With HSE06, we obtain for Ba9La2S12 [C2/m] a calculated VBM–CBM gap of 3.2 eV. Calculations on Rb4HI2Cl [P2/m] with HSE06 yield a calculated VBM–CBM gap of 4.6 eV. Calculations on ScTiGe [P4/nmm] with r2SCAN yield a calculated VBM–CBM gap of 0.0 eV. With r2SCAN, we obtain for BaIr2Sn2 [P4/nmm] a calculated VBM–CBM gap of 0.0 eV. With HSE06, we obtain for C18H32CdN6O8 [C2] a calculated VBM–CBM gap of 6.3 eV. Calculations on CaAg2MnBr6 [R-3] with HSE06 yield a calculated VBM–CBM gap of 4.0 eV. Calculations on Fr2MgH4 [I4/mmm] with HSE06 yield a calculated VBM–CBM gap of 3.7 eV. Calculations on YTi2TaO8 [C2/m] with HSE06 yield a calculated VBM–CBM gap of 4.0 eV. Calculations on C14H10Br2Cu2N4 [P21/c] with HSE06 yield a calculated VBM–CBM gap of 1.7 eV. Calculations on C18H34N4O6 [P-1] with r2SCAN+rVV10 yield a calculated VBM–CBM gap of 3.7 eV. With r2SCAN, we obtain for Li8CeS6 [R-3] a calculated VBM–CBM gap of 1.5 eV. Calculations on Rb4BeBr6 [Cm] with HSE06 yield a calculated VBM–CBM gap of 5.1 eV. With r2SCAN, we obtain for Sr2ZnF6 [Cmce] a calculated VBM–CBM gap of 5.5 eV. With r2SCAN+rVV10, we obtain for Rb2NpI4Cl2 [C2/m] a calculated VBM–CBM gap of 1.3 eV. With r2SCAN+rVV10, we obtain for C18H26N2O20Yb2 [P-1] a calculated VBM–CBM gap of 1.0 eV. With r2SCAN, we obtain for CdP2O6 [P212121] a calculated VBM–CBM gap of 4.6 eV. With r2SCAN, we obtain for NaCa2AsO [P4/mmm] a calculated VBM–CBM gap of 1.3 eV. Calculations on RaNiOsO6 [P312] with HSE06 yield a calculated VBM–CBM gap of 1.4 eV. With HSE06, we obtain for BaPr2PdO5 [P4/mbm] (remark: 4f levels left out) a calculated VBM–CBM gap of 4.1 eV. With HSE06, we obtain for Cu2NiF6 [C2/c] a calculated VBM–CBM gap of 4.3 eV. With r2SCAN+rVV10, we obtain for KNaZnCl4 [P21/m] a calculated VBM–CBM gap of 5.1 eV. With r2SCAN, we obtain for Rb2PdTe3O12 [R-3m] a calculated VBM–CBM gap of 1.7 eV. With HSE06, we obtain for C6H12N2O5 [C2/c] a calculated VBM–CBM gap of 7.2 eV. With HSE06, we obtain for La3NiGaS7 [P63] a calculated VBM–CBM gap of 2.9 eV. Calculations on RbTbTe4 [P4/nbm] with r2SCAN+rVV10 (remark: 4f levels left out) yield a calculated VBM–CBM gap of 0.3 eV. With HSE06, we obtain for Ba6N3H2I [P-3m1] a calculated VBM–CBM gap of 2.0 eV. With GW (G₀W₀@r2SCAN), we obtain for VS3 [P21/m] a calculated VBM–CBM gap of 0.8 eV. With HSE06, we obtain for Rb3AgCr2O8 [P-3m1] a calculated VBM–CBM gap of 3.9 eV. Calculations on C32H32CuN2O10 [P-1] with HSE06 yield a calculated VBM–CBM gap of 3.0 eV. Calculations on CdMnPa2O8 [C2] with HSE06 yield a calculated VBM–CBM gap of 3.0 eV. With HSE06, we obtain for FrCuAlF6 [Imma] a calculated VBM–CBM gap of 4.7 eV. With r2SCAN+U+rVV10, we obtain for Cr3SeI4Cl3 [P3m1] a calculated VBM–CBM gap of 1.0 eV.